Computed values

When orthorhombic Au₇InSn₂Sb₂ (Fmmm) is calculated with DFT (r2SCAN), the a-axis length is 5.837 Å, the unit-cell parameter b is 5.839 Å and the unit-cell parameter c is 32.52 Å. When In_Al (site 2 of 3) in monoclinic RuCo₂Ni₃Al₆ (P2/m) (4.17% In) is calculated with DFT (PBEsol), the density of electronic states g(E) within roughly 0.4 eV on either side of the Fermi level is 0.440 states/eV per atom, the spin polarization around the Fermi energy is 3.62 %, the total magnetic moment per cell is 2.41 μ_B and the largest local spin magnetic moment μ_spin is 0.315 μ_B. When tetragonal Pt₂CuAl (I4/mmm) is calculated with r2SCAN+SOC, the density of electronic states g(E) within roughly 0.2 eV on either side of the Fermi level is 0.236 states/eV per atom and the mean Fermi speed is 9.470 10⁵ m/s. We ran SOGGA on Lu substituting for Sc (site 1 of 3) in Sc5RuAu4 (P4/mmm) (20% Lu) and found that its density of electronic states g(E) within roughly 0.4 eV on either side of the Fermi level is 0.660 states/eV per atom. When orthorhombic DyNiIn₂ (Cmcm) is calculated with r2SCAN+SOC, the density of electronic states g(E) within roughly 0.2 eV on either side of the Fermi level is 0.993 states/eV per atom, the largest local spin magnetic moment μ_spin is 4.653 μ_B and the largest magnitude of the atomic orbital moment μL is 0.845 μ_B. When monoclinic Sc₄H₁₁F (Cm) is calculated with DFT (PBEsol), the density of electronic states g(E) within roughly 0.4 eV on either side of the Fermi level is 0.049 states/eV per atom. We ran hybrid DFT (HSE06) on Hg substituting for Ga (next to 2 Al and 3 Ga) in LaGa6Al (P4/mmm) (1 in 24) and found that its ΔE_sub is 0.20 eV. When Cd_Te⁰ (next to 1 Cd and 3 Zn) in monoclinic Cd₃Zn₃S₄Te₂ (Cm) (36-atom cell) is calculated with hybrid DFT (HSE06), the calculated widest band gap in the vicinity of the Fermi level is 1.283 eV and the calculated HOMO-LUMO energy gap ΔEHL is 1.283 eV. When a neutral Pt vacancy (10-fold site) in LaPt4Zn6 (P-6m2) (33-atom cell, from the pure elements) is calculated with DFT (r2SCAN), the ΔEf is 2.13 eV. When N_O (site 3 of 7) in monoclinic La₂Zr₂GeO₉ (C2/m) (1 in 18) is calculated with DD-RSH-CAM, the calculated widest band gap in the vicinity of the Fermi level is 4.096 eV, the calculated HOMO-LUMO energy gap ΔEHL is 4.096 eV, the total magnetic moment per cell is 1 μ_B and the largest local spin magnetic moment μ_spin is 0.663 μ_B. When a neutral K interstitial in Rb2KTeH (P4/mmm) (40-atom cell, from the pure elements) is calculated with hybrid DFT (HSE06) (remark: doubtful: it includes the strain energy of another functional's geometry), the ΔEf is 2.84 eV. When Ge_S in orthorhombic AgCNS (Pnnm) (1 in 8) is calculated with DFT (r2SCAN) (remark: doubtful), the calculated HOMO-LUMO energy gap ΔEHL is 0.205 eV. When Ru_Fe (next to 3 Fe and 5 Si) in cubic Fe₁₁Si₅ (Pm3̄m) (1 in 22) is calculated with DFT (r2SCAN) (remark: doubtful), the density of electronic states g(E) within roughly 0.4 eV on either side of the Fermi level is 0.656 states/eV per atom, the spin polarization around the Fermi energy is -34.13 %, the total magnetic moment per cell is 38.72 μ_B and the largest local spin magnetic moment μ_spin is 2.801 μ_B. We ran DFT (PBEsol) on V_Co⁰ (next to 4 Ag, 4 Co and 4 Cu) in tetragonal IrCo₃Ag₃Cu (P4̄m2) (32-atom cell, from the pure elements) and found that its ΔEf is 0.55 eV. When S_O (site 2 of 4) in tetragonal Ba₃ZrTa₂O₉ (P4/mmm) (1 in 18) is calculated with hybrid DFT (HSE06), the density of electronic states g(E) within roughly 0.4 eV on either side of the Fermi level is 0.153 states/eV per atom. We ran MACE-MPA-0 (machine-learned potential) on Bᵢ⁰ in tetragonal Mg₄YPt₂ (P4₂/mnm) (28-atom cell, from the pure elements) and found that its ΔEf is 1.10 eV.